## K₂PbI₄ (space group C2/m)
r²SCAN results
ΔEf: -1.42 eV/atom

## FrRbSe₄ (space group C2/m)
r²SCAN results
remark: doubtful: it relaxed to a cell whose proportions differ from the given one's by over 8%
ΔEf: -0.72 eV/atom

## Sc₂WB₆ (space group P6/mmm)
HSE results
remark: doubtful: it includes the strain energy of another functional's geometry
ΔEf: -0.82 eV/atom

## TiGeAs (space group P4/nmm)
MS0 results
ΔEf: -0.60 eV/atom

## Cs4Cu3AgPo4 (space group I-42m)
r²SCAN results
ΔEf: -0.48 eV/atom

## ScIr₂In (space group Fm3̄m)
r²SCAN+rVV10 results
ΔEf: -0.76 eV/atom

## AgCu₂PSe₄ (space group I4̄2m)
PET-MAD-S 1.6+D3(BJ) (machine-learned potential) results
ΔEf: -0.18 eV/atom

## Zr₂S₃Se (space group Pm)
optB88-vdW results
remark: doubtful: it includes the strain energy of another functional's geometry
ΔEf: -1.69 eV/atom

## Ba₂Pt₃ (space group R3̄m)
r²SCAN+SOC results
ΔEf: -0.74 eV/atom

## Sr₃TiSn₂O₉ (space group P3̄m1)
GGA-PBEsol results
ΔEf: -2.60 eV/atom

## RbBaHgBi (space group F-43m)
PET-MAD-S 1.6 (machine-learned potential) results
ΔEf: -0.73 eV/atom

## Hg₃MgSe₄ (space group R3m)
r²SCAN+D3(BJ)-ATM results
ΔEf: -0.54 eV/atom